According to RPBE//r2SCAN+rVV10, the etch step (*O)SiF3 + HCl(g) → *OH + SiClF3(g) (HCl breaking the last Si-O back bond; once the site has reacted with 2 HF) on α-cristobalite SiO2 (101) slab, NH2 coverage 4.9 nm⁻² (in-plane cell area of 1.63 nm²) (remark: r2SCAN+rVV10 missed its lab check on barriers; a higher saddle may lie on the way; the surface is metastable, as it has a lower form) has a transition-state energy (relative to the separated reactants) of 1.51 eV and a reverse barrier (from the adsorbed products) of 1.04 eV.